Simulation summary

AlN:La (25 cat%), layered hexagonal structure with the layers fixed flat, σ = 0, single SQS configuration, Al36La12N48 by r²SCAN+rVV10 -> mean Al charge state from Bader partitioning, positive for electron loss 2.48 e, mean La charge state from Bader partitioning, positive for electron loss 1.80 e, mean N charge state from Bader partitioning, positive for electron loss -2.31 e
elementary step WOBr₃* + * → WBr₃* + O* on W(110) by rev-vdW-DF2 (remark: this method missed its lab check; a bond is so stretched that an adsorbate may be little more than its pieces; the barrier may be far too high, as the path may not begin at the reactant's lowest pose; no saddle, as the path falls straight to the products; a reactant or product has no intact minimum; further bonds break past the saddle) -> peak energy of the proposed reaction pathway with respect to the adsorbed reactant 0.44 eV
vacancy-compensated Mg-doped HfO2 (monoclinic, P21/c) with 3.12% Mg on cation sites and 1.56% vacancies on O sites, lattice-matched to the polar phase's (001) plane under +2% biaxial strain, own minimum-energy orientation, cation disorder from a single Hf31MgO63 SQS by LDA (remark: not checked against measurements) -> average low-frequency dielectric constant at constant strain 17.1, clamped static ε⊥ with the long axis and the twofold axis in-plane 19.4, direction-averaged optical permittivity 4.89, lowest eigenvalue of the clamped static dielectric tensor 14.4, intermediate principal static κ at fixed strain 17.4, largest principal low-frequency dielectric constant, clamped (fixed strain) 19.4
orthorhombic Ru2Si (space group Pnma, orthorhombic), V_Si by RPBE + transition-state theory with r²SCAN vibrations (remark: the same calculation in r2SCAN missed its lab check on diffusion in compounds; its lowest form is Ru vacancy plus Ru on Si's site) -> log10 of the defect diffusion coefficient along the c axis in cm²/s at 300 °C -22.7
GaN, F_i-F_i complex, charge -1, spin 1/2, about Cs symmetry, nucleus: Ga with 4 N at 1.92 to 1.95 Å, 4.02 Å from the atom with the most spin, mean of 2 alike by r²SCAN on HSE06 geometries (remark: the isotropic part lacks core polarization; in a test radical the isotropic part was over 25% off the all-electron value) -> isotropic hyperfine parameter a(⁶⁹Ga) -4.20 MHz, ⁶⁹Ga anisotropic hyperfine parameter b (A∥ = a + 2b) 1.09 MHz
W at the Σ13 (510)[001] symmetric tilt grain boundary in bcc Mo, one solute atom per 0.76 nm² by r2SCAN (remark: only its sign was checked against measurements) -> Rice-Wang strengthening energy per solute atom (positive = strengthening, negative = embrittling), solute in its most stable site on either fracture surface -0.03 eV, change in work of separation per area, solute in the most favourable surface site on either side of the fracture -0.01 J/m^2
methylated a-SiO2 (SiOCH model) with 2.8 Si-CH3 and 1.4 OH per nm², reaction MoOF4 → MoOF3* + F* (opening one of the surface's Si-O bonds), A = 1.45 nm², P = 10 Pa by transition-state theory on r²SCAN+rVV10 (remark: this method missed its lab check on sticking probabilities; a higher saddle may lie on the way; one patch of a glass that a learned potential made; the slab may have a lower form; with estimated vibrations) -> log10(A / s⁻¹) for the reaction from the adsorbed state at 250 °C 12.4, base-10 logarithm of the unimolecular rate constant from the adsorbed state in s⁻¹ at 250 °C 2.8
amorphous HfO2 with 6.7 OH per nm², reaction O-H* + HfCp(NMe2)3 → O-Hf(C5H5)(NMe2)2* + HNMe2 (HfCp(NMe2)3 = (cyclopentadienyl)tris(dimethylamido)hafnium) at a full inhibitor layer of ethanethiol (bound by EtSH + OH* → C2H5S* + H2O; 3.3 per nm²), 1.19 nm² cell, gas at 10 Pa by transition-state theory on r²SCAN+rVV10 (remark: not checked against measurements; a surface atom is drawn up, over an unknown barrier; an unconfirmed saddle; one patch of a glass that a learned potential made; with estimated vibrations) -> log10 of the site-normalized net reaction rate in s⁻¹ at 150 °C, with competing channels neglected -3.4, log10 of the site-normalized net reaction rate in s⁻¹ at 250 °C, with competing channels neglected -3.6, log10 of the site-normalized net reaction rate in s⁻¹ at 350 °C, with competing channels neglected -3.7